DFT results

| crystal | space group | system | theory | remark | result |
|---|---|---|---|---|---|
| CoTeI | C2/m | sheet, 3 layers | r²SCAN+rVV10 | - | mean distance to the nearest neighbour 2.554 Å; height between the outermost atoms 15.65 Å; mean spacing of the layers 6.313 Å |
| InBiO2 | - | slab model of the (10-10) surface, about 9 Å thick, orientation given in the ordered crystal's axes, with antimony in place of the outermost bismuth | PBEsol | - | mean distance to the nearest neighbour 2.205 Å; height between the outermost atoms 7.565 Å; distance from a replaced site to the nearest atom of the rest of the film 2.237 Å |
| tetragonal Ta3Pt4(1 1 0) surface | I4/mmm | 11.9-Å-thick slab | r2SCAN | - | mean distance to the nearest neighbour 2.651 Å; distance between the film's outermost nuclei 9.549 Å; shortest distance between two atoms 2.593 Å |
| Fe5Co3 | I4/mmm | (100) surface, 7.9 Å film | r2SCAN | - | mean distance to the nearest neighbour 2.415 Å; distance between the film's outermost nuclei 6.278 Å; shortest distance between two atoms 2.377 Å |
| Zr2Co2Sn | - | slab model of the (100) surface, about 11 Å thick, orientation given in the ordered crystal's axes, with iron in place of the outermost cobalt | PBEsol | - | mean distance to the nearest neighbour 2.578 Å; height between the outermost atoms 9.175 Å; distance from a replaced site to the nearest atom of the rest of the film 2.504 Å |
| TeSe | P212121 | (001) surface, 11.2 Å film | PBEsol | - | mean distance to the nearest neighbour 2.555 Å; distance between the film's outermost nuclei 9.668 Å; shortest distance between two atoms 2.522 Å |
| WPt5Cu4 | P4/mmm | (110) surface, 7.8 Å film | r2SCAN | - | mean distance to the nearest neighbour 2.606 Å; distance between the film's outermost nuclei 5.938 Å; shortest distance between two atoms 2.567 Å |
| W4B3 | - | (010) film, about 8 Å thick, with Mo for the outermost W | PBEsol | - | mean distance to the nearest neighbour 2.037 Å; height between the outermost atoms 6.377 Å; distance from a replaced site to the nearest atom of the rest of the film 2.106 Å |
| Ti4FeNi | - | slab model of the (110) surface, t ≈ 8 Å, outermost Fe atoms replaced with Co | PBEsol | - | mean distance to the nearest neighbour 2.433 Å; height between the outermost atoms 6.211 Å; distance from a replaced site to the nearest atom of the rest of the film 2.399 Å |
| orthorhombic Pd5Ag3(1 1 0) surface | Fmmm | 9.1-Å-thick slab | r2SCAN | - | mean distance to the nearest neighbour 2.747 Å; distance between the film's outermost nuclei 7.031 Å; shortest distance between two atoms 2.709 Å |
| Z phase (NbCrN) | - | (1 0 1) slab, 11.1-Å-thick slab | r2SCAN | - | mean distance to the nearest neighbour 2.047 Å; distance between the film's outermost nuclei 10.31 Å; shortest distance between two atoms 1.921 Å |
| rhombohedral CaS2O6 | R3 | 2D form, 1L nanosheet | HSE06+D3 | - | mean distance to the nearest neighbour 1.546 Å; height between the outermost atoms 2.821 Å; lattice constant a 5.638 Å |
| WIrCo2 | Cmcm | (010) surface, 8.9 Å film | r2SCAN | - | mean distance to the nearest neighbour 2.495 Å; distance between the film's outermost nuclei 7.343 Å; shortest distance between two atoms 2.428 Å |
| LaNiSiN | P4/nmm | (100) surface, 9.5 Å film | r2SCAN | - | mean distance to the nearest neighbour 2.055 Å; distance between the film's outermost nuclei 7.801 Å; shortest distance between two atoms 1.751 Å |
| tetragonal Zr5VRu4(1 1 0) surface | P4/mmm | 9.1-Å-thick slab | PBEsol | doubtful | mean distance to the nearest neighbour 2.694 Å; distance between the film's outermost nuclei 6.972 Å; shortest distance between two atoms 2.626 Å |
| MgZr2Mo | P4/mmm | (110) surface, 7.2 Å film | r2SCAN | - | mean distance to the nearest neighbour 2.845 Å; distance between the film's outermost nuclei 4.886 Å; shortest distance between two atoms 2.710 Å |